First-principles data

a-InGaZnO<sub>4</sub> at a low density of 5.53 g/cm³, Zn atom (bonded to 4 O at 1.92 to 2.03 Å), defect-free, quenched sample 4 | LAK on r2SCAN geometries (remark: such values missed their lab check; a learned potential made the glass; the sign means little, as η is near 1) | QCC C_Q for Zn-67 -13.1 MHz